## LaTiTaO₆ (space group C2, #5)
DFT-r2SCAN results
5d-projected electron count per Ta site in the occupied bands: 2.3
Ta 5d-band center vs. VBM (occupied states): -3.40 eV
2p-projected electron count per O site in the occupied bands: 4.8
O 2p-band center vs. VBM (occupied states): -1.90 eV

## Sr₆TeS₄ (space group Cmcm, #63)
r²SCAN+rVV10 results
5s-projected electron count per Te site in the occupied bands: 1.8
DOS-weighted average of E − E_F over occupied Te 5s states: -12.56 eV
5p-projected electron count per Te site in the occupied bands: 5.3
DOS-weighted average of E − E_F over occupied Te 5p states: -4.18 eV
3p-projected electron count per S site in the occupied bands: 5.4
DOS-weighted average of E − E_F over occupied S 3p states: -4.49 eV

## Ba2MgAg3 (space group Fmmm)
DFT-r2SCAN results
5p-projected electron count per Ba site in the occupied bands: 6.0
DOS-weighted average of E − E_F over occupied Ba 5p states: -14.29 eV
4d-projected electron count per Ag site in the occupied bands: 9.9
DOS-weighted average of E − E_F over occupied Ag 4d states: -4.96 eV

## ZnF₂·2H₂O (space group C2/m, #12)
r²SCAN+rVV10 results
2p-projected electron count per F site in the occupied bands: 5.7
F 2p-band center vs. VBM (occupied states): -2.54 eV

## Ca₂Au₂InAl₃ (space group Cm, #8)
DFT-r2SCAN results
5d-projected electron count per Au site in the occupied bands: 9.6
DOS-weighted average of E − E_F over occupied Au 5d states: -5.58 eV
5s-projected electron count per In site in the occupied bands: 1.3
DOS-weighted average of E − E_F over occupied In 5s states: -5.81 eV
5p-projected electron count per In site in the occupied bands: 2.6
DOS-weighted average of E − E_F over occupied In 5p states: -2.85 eV

## BaSr3Zr4Se12 (space group Pm)
r²SCAN+rVV10 results
5p-projected electron count per Ba site in the occupied bands: 6.0
Ba 5p-band center vs. VBM (occupied states): -12.98 eV
4d-projected electron count per Zr site in the occupied bands: 2.6
4p-projected electron count per Se site in the occupied bands: 4.9
Se 4p-band center vs. VBM (occupied states): -2.54 eV

## Na₂UNpO₆ (space group P2₁/c, #14)
r²SCAN+U results
5f-projected electron count per Np site in the occupied bands: 3.6
Np 5f-band center vs. VBM (occupied states): -1.67 eV
2p-projected electron count per O site in the occupied bands: 4.7
O 2p-band center vs. VBM (occupied states): -2.94 eV

## orthorhombic ScRuSi
DFT-r2SCAN results
3d-projected electron count per Sc site in the occupied bands: 1.8
DOS-weighted average of E − E_F over occupied Sc 3d states: -1.99 eV
4d-projected electron count per Ru site in the occupied bands: 7.6
DOS-weighted average of E − E_F over occupied Ru 4d states: -2.42 eV
3p-projected electron count per Si site in the occupied bands: 2.9
DOS-weighted average of E − E_F over occupied Si 3p states: -3.36 eV

## Fr₂GeOS₂ (space group C2/m, #12)
r²SCAN+rVV10 results
4s-projected electron count per Ge site in the occupied bands: 0.9
Ge 4s-band center vs. VBM (occupied states): -8.63 eV
4p-projected electron count per Ge site in the occupied bands: 1.5
Ge 4p-band center vs. VBM (occupied states): -4.79 eV
2p-projected electron count per O site in the occupied bands: 5.0
O 2p-band center vs. VBM (occupied states): -3.06 eV

## HfNbNiGe₂ (space group C2/m, #12)
DFT-r2SCAN results
5d-projected electron count per Hf site in the occupied bands: 3.2
DOS-weighted average of E − E_F over occupied Hf 5d states: -2.92 eV
4d-projected electron count per Nb site in the occupied bands: 4.4
DOS-weighted average of E − E_F over occupied Nb 4d states: -2.32 eV
3d-projected electron count per Ni site in the occupied bands: 8.9
DOS-weighted average of E − E_F over occupied Ni 3d states: -2.49 eV

## KLaTeSe (space group R3m, #160)
r²SCAN+rVV10 results
3p-projected electron count per K site in the occupied bands: 6.0
K 3p-band center vs. VBM (occupied states): -13.29 eV
5d-projected electron count per La site in the occupied bands: 1.8
4f-projected electron count per La site in the occupied bands: 0.2
La 4f-band center vs. VBM (occupied states): -0.85 eV
5s-projected electron count per Te site in the occupied bands: 1.7

## ScHf₃Zn₄ (space group Pmmm, #47)
DFT-r2SCAN results
3d-projected electron count per Sc site in the occupied bands: 2.2
DOS-weighted average of E − E_F over occupied Sc 3d states: -1.57 eV
5d-projected electron count per Hf site in the occupied bands: 3.6
DOS-weighted average of E − E_F over occupied Hf 5d states: -1.86 eV
3d-projected electron count per Zn site in the occupied bands: 9.9
DOS-weighted average of E − E_F over occupied Zn 3d states: -7.30 eV

## Ca5Au3 (space group I4/mcm)
DFT-r2SCAN results
5d-projected electron count per Au site in the occupied bands: 9.8
DOS-weighted average of E − E_F over occupied Au 5d states: -4.81 eV

## Pb₂PtPuO₆ (space group C2/m, #12)
r²SCAN+U results
6s-projected electron count per Pb site in the occupied bands: 1.8
DOS-weighted average of E − E_F over occupied Pb 6s states: -6.43 eV
6p-projected electron count per Pb site in the occupied bands: 0.9
DOS-weighted average of E − E_F over occupied Pb 6p states: -4.03 eV
5d-projected electron count per Pt site in the occupied bands: 8.0
DOS-weighted average of E − E_F over occupied Pt 5d states: -2.85 eV

## Rh5Ir4Zn (space group P4/mmm)
DFT-r2SCAN results
4d-projected electron count per Rh site in the occupied bands: 8.2
DOS-weighted average of E − E_F over occupied Rh 4d states: -3.21 eV
5d-projected electron count per Ir site in the occupied bands: 7.8
DOS-weighted average of E − E_F over occupied Ir 5d states: -3.73 eV
3d-projected electron count per Zn site in the occupied bands: 10
DOS-weighted average of E − E_F over occupied Zn 3d states: -7.26 eV

## Ni₃Pd₂Pt₆ (space group P1̄, #2)
DFT-r2SCAN results
3d-projected electron count per Ni site in the occupied bands: 8.7
DOS-weighted average of E − E_F over occupied Ni 3d states: -2.26 eV
4d-projected electron count per Pd site in the occupied bands: 9.3
DOS-weighted average of E − E_F over occupied Pd 4d states: -3.05 eV
5d-projected electron count per Pt site in the occupied bands: 9.0
DOS-weighted average of E − E_F over occupied Pt 5d states: -3.46 eV